NbTi2CN2 (P63mc) by r²SCAN with the coupling to phonons → γ (r2SCAN) 13.36 mJ/(mol K²)
ThNd8 (I4/mmm) by r²SCAN with the coupling to phonons → γ (r2SCAN) 53.36 mJ/(mol K²)
ε-Ag3Sn (Pmmn) by r²SCAN with the coupling to phonons → γ (r2SCAN) 3.25 mJ/(mol K²)
RuHoAsO (P4/nmm) by r²SCAN with the coupling to phonons → γ (r2SCAN) 2.64 mJ/(mol K²)
InNb4Zr2 (I4/mmm) by r²SCAN with the coupling to phonons → γ (r2SCAN) 42.50 mJ/(mol K²)
TaZr6N7 (R-3) by r²SCAN with the coupling to phonons → γ (r2SCAN) 23.53 mJ/(mol K²)
In4LiSe5 (I4/m) by r²SCAN with the coupling to phonons → γ (r2SCAN) 12.57 mJ/(mol K²)